First-principles data

PBEsol predicts that ZnMg<sub>3</sub>S<sub>3</sub>Te (space group R3m, No. 160) (remark: doubtful) has a m<sub>h</sub>* (harmonic average over directions) of 0.499 m_0.
PBEsol gives NbPt6Ga (space group P4/mmm) (remark: doubtful) an intrinsic resistivity at 300 K of 42.4 μΩ-cm.